Simulation summary

PET-OMat-S+D3(BJ) (machine-learned potential) run on C4H12F4O2Se2Sn2 [P-1], at 1.5 gigapascals finished: V/N = 10.9 Å^3/atom